Simulation summary

Calculations on ZnBe$_{2}$Te$_{3}$ [Cc, No. 9] (start: r²SCAN) with G0W0 from r²SCAN yield a minimum direct band gap E$_{g}$ (G0W0 on r2SCAN) of 3.47 eV and a smallest vertical gap minus band gap by single-shot GW on r2SCAN orbitals of 0.35 eV.

With G0W0 from r²SCAN, we obtain for MgBe2Se3 [Cmc21] (start: r²SCAN) a minimum direct band gap E$_{g}$ (G0W0 on r2SCAN) of 5.19 eV and a smallest vertical gap minus band gap by single-shot GW on r2SCAN orbitals of 0.00 eV.

Calculations on ZnAlAsS [Pca2$_{1}$, No. 29] (start: r²SCAN) with G0W0 from r²SCAN yield a minimum direct band gap E$_{g}$ (G0W0 on r2SCAN) of 3.34 eV and a smallest vertical gap minus band gap by single-shot GW on r2SCAN orbitals of 0.00 eV.

Calculations on BaGa(BO$_{3}$)F$_{2}$ [P6$_{3}$/m, No. 176] (start: r²SCAN) with G0W0 from r²SCAN yield a minimum direct band gap E$_{g}$ (G0W0 on r2SCAN) of 9.02 eV and a smallest vertical gap minus band gap by single-shot GW on r2SCAN orbitals of 0.41 eV.